crystal, case, method, remark, energy (enthalpy) relative to AbBcA BaCcB stacking [meV per unit cell], interlayer spacing d (between the facing atomic planes) [angstrom]
bilayer of α-In2Se3 (fourfold side up) on α-In2Se3 (fourfold side down) in AbBcA AcBbA stacking, "out-of-plane pressure of 1 GPa, stacking labeled bottom to top, anions in uppercase", rev-vdW-DF2, "not checked against measurements; a layer's own planes slip at some shifts, so it may keep its form only by symmetry; sensitive to the choice of valence shells", 184.30, 3.593